Within LAK with a full core hole on r2SCAN geometries, an O atom (neighbours Ga at 1.81 Å (which has 4 O), Ga at 1.89 Å (4 O), In at 2.15 Å (6 O)) in amorphous InGaZnO$_4$ cooled from the melt at 3 K/ps (defect-free, quenched sample 5, 1 eV broadening, energy scale calibrated to ZnO's measured peak) (remark: not checked against measurements; a learned potential made the glass) is found to have an O K-edge XANES peak height (absolute cross section, peak 1 of 4) of 1.06 Mb, a σ$_{peak}$ (O K-edge, 2nd of 4 peaks) of 0.98 Mb, an O K-edge XAS peak height (absolute cross section, 3rd of 4 peaks) of 0.71 Mb and an O K-edge XAS peak cross-section (peak 4 of 4) of 0.35 Mb.

An O atom (neighbours Ga at 1.84 Å (which has 5 O), Zn at 1.97 Å (4 O), In at 2.06 Å (5 O)) in In-Ga-Zn oxide (amorphous, 2:3:1 metal atomic ratio) (defect-free, quenched sample 8, 1 eV broadening, energy scale calibrated to ZnO's measured peak) was studied in r2SCAN with half a core hole (remark: not checked against measurements; a learned potential made the glass), where its O K-edge XANES peak height (absolute cross section, peak 1 of 5) equals 1.08 Mb, its σ$_{peak}$ (O K-edge, 2nd of 5 peaks) equals 0.93 Mb, its O K-edge XAS peak height (absolute cross section, 3rd of 5 peaks) equals 0.51 Mb, its O K-edge XAS peak cross-section (peak 4 of 5) equals 0.49 Mb and its O K-edge XAS peak cross-section (peak 5 of 5) equals 0.49 Mb.